Computed values

NaVWO6 (P3) (compare: mixture) was studied in RPBE against the same mixture, where its RPBE energy relative to the mixture of competing phases equals 67 meV per atom.
Rb2HgZnF6 (Fm-3m) was studied in PBE0, where its theoretical VBM–CBM gap equals 4.51 eV.
BaCaFeRuO6 (R3) was studied in r2SCAN, where its maximum atomic magnetic moment μ_max equals 3.77 μB, its spontaneous magnetization equals 0.00 T and its E(lowest non-FM order) − E(FM) equals -113 meV per magnetic atom.
Within r2SCAN+rVV10, Na2GeB3 (R-3m) is found to have a ΔHf of -0.09 eV/atom.
Li2CoO2(O2) (P-3m1) was studied in r2SCAN+U, where its V/N equals 8.2 Å³ per atom.
Within PBE, lithium nickel vanadate (LiNiVO4) (Imma) is found to have a maximum atomic magnetic moment μ_max of 1.47 μB, a spontaneous magnetization of 0.00 T and an E(lowest non-FM order) − E(FM) of -18 meV per magnetic atom.
Within r2SCAN, K4HgO3 (C2/m) is found to have a V/N of 22.1 Å³ per atom.
Within r2SCAN, KAuSe2 (P4/mbm) is found to have a G of 12 GPa and a modulus of elasticity in tension of 31 GPa.